Calculations on interstitial Li in rock-salt BaS [Fm-3m] with hybrid DFT (HSE06) yield a transition level above valence band (+1/0) of 3.08 eV and a transition level below conduction band (+1/0) of 0.04 eV.

Calculations on the (01-12) face of Ca2Hf7O16 [R-3] (top layer O, then O, O, Hf and Ca) with DFT (r2SCAN) yield a filled surface states above valence top of 0.56 eV, an empty surface states below conduction bottom of 0.52 eV and a tensile surface stress averaged over directions of 1.9 N/m.

Calculations on the (100) face of SrNiC2 [Amm2] (top layer a half layer of Sr, then NiC2) with DFT (r2SCAN) yield a work function of 2.16 eV.

Calculations on the (111) face of L12 hafnium trialuminide (top layer HfAl3, then HfAl3) with DFT (r2SCAN) yield a surface energy of 1.08 J/m².